[DFT (r2SCAN)] monoclinic PdLaSi3 (P2/m, no. 10): permittivity at 633 nm (ε1) = 3.7, permittivity at 633 nm (ε2) = 18